First-principles data

According to DFT (r2SCAN), monoclinic IrDyF7 [P2_1, #4] has a total moment (4f moments not included) of 1 μB per formula unit and a μ₀M (excl. 4f moments) of 0.091 T.
According to r²SCAN+rVV10, monoclinic SrCsPSe4 [P2_1/m, #11] has an average volume per atom of 31.5 Å³/atom.